DFT results

detailed balance with unit sticking on RPBE//rev-vdW-DF2 predicts that AlHF₂(ads) on Ni₂Al₃(10-11) with Al termination (remark: the same calculation in rev-vdW-DF2 missed its lab check on binding energies) has a log10 of the desorption rate constant in s⁻¹ (200 °C) of -1.4, a log10 of the desorption rate constant in s⁻¹ (300 °C) of 1.8 and a log10 of the desorption rate constant in s⁻¹ (400 °C) of 4.1.